DFT results

harmonic transition-state theory on RPBE//rev-vdW-DF2 gives the reaction NH3* + F* → NH2* + HF* on Ru(0001) precovered with 5.9 N per nm² (supercell area of 1.02 nm²) a log10 of the site-normalized forward rate constant in s⁻¹ at unit coverages, 200 °C of 0.5, a log10 of the site-normalized forward rate constant in s⁻¹ at unit coverages, 300 °C of 2.7, a log10 of the site-normalized forward rate constant in s⁻¹ at unit coverages, 400 °C of 4.2 and a log10 of the reverse rate coefficient in s⁻¹ per surface site at 300 °C, for unit coverages of the reacting species of 8.6.
rev-vdW-DF2//r2SCAN+rVV10 gives the etch step Cl(g) → Cl (on the site's own Si), with the surface's Si-Si (the named bond) parted (the first reaction of Cl• near the Si-Si back bond of (*Si)2SiCl2; once the site has reacted with 1 HCl) on Si(111):H with one H per top Si (1.15 nm² supercell) (remark: r2SCAN+rVV10 missed its lab check on barriers; a barrierless path may exist; another bond may react more easily; its electronic state is in doubt; semilocal DFT tends to lower or remove radicals' barriers; the etchant has already bound at the start; the path was followed in a higher electronic state; the saddle covers only part of the step; the saddle may be that of another motion) an activation barrier in the reverse direction of 0.43 eV.
transition-state theory on rev-vdW-DF2//r2SCAN+rVV10 gives the ligand transfer F* + Al(CH3)3 → CH3* + AlF(CH3)2, which hands CH3 to a top La atom (originally bonded to 9 F) on (0001) facet of LaF3 (1.33 nm² supercell) (remark: r2SCAN+rVV10 missed its lab check on barriers; a higher saddle may lie on the way; a lower path may exist; the products lie above the transition state) a log10 of the rate per vacant site in s⁻¹ for barrier crossing from the gas phase, 1 Torr and 250 °C of -4.6, a log10 of the rate per vacant site in s⁻¹ for barrier crossing from the gas phase, 1 Torr and 350 °C of -4.0, a log10(k/s⁻¹) from the adsorbed state at 150 °C of -6.2, a log10(k/s⁻¹) from the adsorbed state at 250 °C of -2.7 and a log10(k/s⁻¹) from the adsorbed state at 350 °C of -0.3.
rev-vdW-DF2 gives solid Mo(C11H19N2)2(NtBu)O (C11H19N2 has SMILES CC(C)(C)c1cc(C(C)(C)C)[n-]n1) (molecular solid, space group: P-1, formula units per primitive cell: 2) (remark: this method missed its lab check on differences between like compounds; this functional's sublimation energies depend on the pseudopotentials) a static energy of sublimation ΔE_sub, phonons and molecular vibrations excluded of 158.7 kJ/mol, a sublimation enthalpy at 298 K from the static energy with a −2RT correction of 153.7 kJ/mol, a rigid-molecule static sublimation energy (in-crystal molecular geometry) of 171.0 kJ/mol and a conformational energy change from the in-crystal to the relaxed gas-phase geometry of -12.3 kJ/mol.
B2GP-PLYP-D3(BJ)//ωB97X-D3(BJ) predicts that the electron-induced heterolysis GeCl2(NH2) → GeCl2⁺ + NH2⁻ in the gas phase (remark: not checked against measurements) has a thermodynamic energy threshold E_thr at 0 K of 11.06 eV.
r2SCAN-D4//ωB97X-D3(BJ) gives the gas-phase ion-pair formation e⁻ + BMe2(OiPr) → BMe(OiPr)⁺ + CH3⁻ + e⁻ (remark: not checked against measurements) a thermodynamic energy threshold E_thr at 0 K of 9.70 eV.
r2SCAN ΔSCF predicts that the Al(Hf)-H(i) complex in monoclinic HfO2 in P21/c (charge 0, atom: O with 3 Hf at 2.05 to 2.11 Å, 2.9 Å from the defect) (remark: such values missed their lab check) has a ΔE_B(O 1s) relative to the same site in the perfect lattice of -0.64 eV, an O 1s core-level shift with respect to the site-averaged pristine bulk value of -0.39 eV, an O 1s BE shift due to initial-state effects, relative to the same lattice site in the pristine bulk of -0.67 eV and a ΔE_B(O 1s) due to final-state effects (vs. the same site in the pristine host) of 0.03 eV.
rev-vdW-DF2 gives CCHCHCHC(ads) → CHCHCHC(ads) + C(ads) on θ-CuAl2(001) with Al termination a carbon–carbon distance in the transition structure (bond being broken) of 2.26 Å, a magnitude of the imaginary frequency at the transition state in the rigid-slab approximation of 199 1/cm, a net Bader charge of the adsorbate at the transition state of -4.62 e and a ZPE correction to E_a,fwd of -0.06 eV.
CCSD(T)//ωB97X-D3(BJ) gives the gas-phase abstraction pathway from WCl6 + H to WCl5 + HCl (remark: the same calculation in ωB97M-V missed its lab check on transition metals' reaction enthalpies; strong spin-orbit coupling is left out) a ΔH of reaction at 298 K of -220.8 kJ/mol.
LAK ΔSCF on r2SCAN geometries gives an In atom (with a share of the trapped electrons; neighbours O at 2.09, 2.11, 2.11 and 2.13 Å; nearest metal In at 2.83 Å; 2.08 Å from the defect) at an O vacancy holding one H (charge -1; as H on metal; the missing O was bonded to 2 In and 1 Ga; nearest metals In at 1.8 Å, In at 2.1 Å, Ga at 2.1 Å, In at 3.7 Å and Ga at 3.7 Å) in amorphous In-Ga oxide (In:Ga = 1:1) (remark: not checked against measurements; a learned potential made the glass; metals trap two of the electrons, and in HSE06 such forms are almost never as stable as charge +1; without the cell's charged background, about 0.2 eV higher per unit of positive charge) a ΔE_B(In 3d) with respect to the pristine-film In average of -0.38 eV.
r2SCAN+rVV10 predicts that Me3Al on the unpassivated Al(111) surface (molecular adsorbate, areal density 0.91 nm⁻²) has a shortest Al(ads)–Al(surf) bond of 3.03 Å and a maximum change in Al–C bond length upon adsorption of 0.036 Å.
HSE06 on r2SCAN geometries gives an In atom (neighbours O at 2.02, 2.05, 2.06 and 2.14 Å; nearest metal Zn at 3.15 Å; 2.72 Å from the defect) at interstitial H (charge 0; as H on metal; nearest metals Zn at 1.8 Å, In at 2.4 Å, Zn at 2.6 Å, In at 2.7 Å and Zn at 2.8 Å) in low-density non-crystalline InGaZnO4 (mass density 5.24 g/cm³) (remark: a learned potential made the glass; the structure isn't a minimum in HSE06; this method's Ga and In couplings were 30 to 70% too small in two measured radicals; the isotropic part lacks core polarization; this form is never the stable one in HSE06) an isotropic hyperfine constant A_iso of ¹¹⁵In of -96.0 MHz, a weakest principal hyperfine coupling to the indium-115 nucleus of -93.0 MHz, a ¹¹⁵In hyperfine coupling tensor principal component (intermediate in magnitude) of -96.0 MHz and an A_max(¹¹⁵In) (hyperfine principal value of largest magnitude) of -98.0 MHz.
ωB97M-V//ωB97X-D3(BJ) predicts that the gas-phase dissociation ZrMeF⁻ → ZrMe⁻ + F (remark: not checked against measurements) has a dissociation energy D_0 of 6.92 eV.
transition-state theory on rev-vdW-DF2//r2SCAN+rVV10 gives the reaction Mo(CO)6 → Mo(CO)5* + CO* at a full inhibitor layer of (dimethylamino)trimethylsilane (bound by SiMe3(NMe2) → SiC5H14N* + ½ H2; 2.0 per nm²), less one molecule per cell, on bare tungsten(110) (supercell area 1.48 nm², p_gas = 10 Pa) (remark: not checked against measurements; an upper limit; with estimated vibrations) a log10 of the reaction probability at 250 °C of 0.0.
BEEF-vdW + harmonic transition-state theory on rescaled rev-vdW-DF2 geometries and vibrations predicts that N out-diffusion at the Rh(111) surface (10.6 N/nm² adlayer (6 per cell), initial state: weakest-bound atom at its most stable site up to 2.15 Å deep, final state: at its most stable surface site, others adsorbed throughout) (remark: not checked against measurements; the saddle leads to a state with a displaced host atom) has a log₁₀[k(200 °C)/s⁻¹] of 1.8, a log₁₀[k(300 °C)/s⁻¹] of 3.8 and a log₁₀[k(400 °C)/s⁻¹] of 5.2.
DFT (r2SCAN) predicts that C on O's site in wurtzite ZnO in P63mc (charge -1, Cs symmetry, local vibrational mode: the 3rd highest of 3) (remark: may lie within the host's longitudinal optical band) has a fractional contribution of the defect's carbon atom to the kinetic energy of the mode of 0.68, a fractional contribution to the mode kinetic energy from a Zn neighbour 1.95 Å away from the C of the defect of 0.02, a fractional contribution to the mode kinetic energy from a Zn neighbour 1.96 Å away from the C of the defect of 0.02 and a vibration angle of the defect's C atom with respect to the c-axis of 79 °.